At the PET-OMAD-S (machine-learned potential) level, Y2SbTe (space group P4/mmm) shows an elastic stiffness constant C44 of 15.48 GPa, a ν_VRH of 0.291, a speed of sound (longitudinal, polycrystalline) of 4.088 km/s, a shear sound speed (polycrystalline) of 2.218 km/s and a Debye temperature (elastic) of 242.2 K.
At the TPSS level, a neutral Si antisite on the Ge site (site 8 of 8) in SnGe8Si3 (space group Pm, No. 6) (pure-element reservoirs, 24-atom supercell) (remark: doubtful: it includes the strain energy of another functional's geometry) shows a formation energy E_f of -0.03 eV.
At the DFT-PBEsol level, a Cl atom occupying a S lattice site (site 2 of 10) in InZn3CuS5 (space group P1, No. 1) (dopant: Cl, 10%) shows a calculated widest band gap in the vicinity of the Fermi level of 0.360 eV and a calculated HOMO-LUMO energy gap ΔEHL of 0.000 eV.
At the DFT-r2SCAN level, a neutral Cu antisite on the Pd site (site 3 of 3) in Cu6Pd6Ca (space group C2/m, No. 12) (26 atoms per supercell) shows a DOS near EF (about ±0.4 eV) of 0.324 states/eV per atom.
At the DFT-PBEsol level, Sn2CuPdLa (space group P4/nmm, No. 129) shows a DOS near EF (about ±0.2 eV) of 0.428 states/eV per atom.
At the SevenNet-0+D3(BJ) (machine-learned potential) level, a neutral vacant Rb site in rubidium hydrosulfide (RbHS) (space group Cmcm, No. 63) (pure-element reservoirs, 24-atom supercell) shows a formation energy E_f of 2.62 eV.
According to DFT-PBEsol, Zn8AuMg3 (space group Cm, No. 8) has a DOS near EF (about ±0.4 eV) of 0.235 states/eV per atom.
According to r2SCAN+D3(BJ), Sc substituting for Ti in TiSe2O6 (space group R3) (1 in 4) (remark: doubtful) has a lattice parameter c of 18.09 Å.
According to HISS, the (10-10) face of Sn2ZnHf6 (space group P-62m, No. 189) (t_film = 6.6 Å) has a calculated band gap of 0.00 eV.
According to DFT-HSE06, an Al atom occupying a Ga lattice site in GaZr4Si (space group I422, No. 97) (1-in-4 replacement) has a DOS near EF (about ±0.4 eV) of 0.622 states/eV per atom.
According to DFT (LDA), a Cd atom occupying an In lattice site in InNi4U (space group F-43m, No. 216) (1-in-4 replacement) (remark: doubtful: it includes the strain energy of another functional's geometry) has a ΔE_sub of 0.17 eV.
At the r2SCAN+SOC level, Sn3Si5Ge8 (space group R3m, No. 160) shows a DOS near EF (about ±0.4 eV) of 0.054 states/eV per atom.
At the MS0 level, Mo substituting for Ti in Ti3AuH3 (space group Pm-3n) (1 in 12) (remark: doubtful: it includes the strain energy of another functional's geometry) shows a ΔE_sub of 1.40 eV.
According to DFT-PBEsol, AlHf2Ge4 (space group P-4m2, No. 115) has a compression modulus of 110 GPa.
At the HISS level, the (001) face of NiCa2 (space group Cmcm, No. 63) (t_film = 4.0 Å) shows a DOS near EF (about ±0.2 eV) of 0.593 states/eV per atom.
According to DFT-PBEsol, the (11-20) face of GaIn4As5 (space group R3m, No. 160) (t_film = 8.5 Å) has an electron affinity χ of 4.04 eV.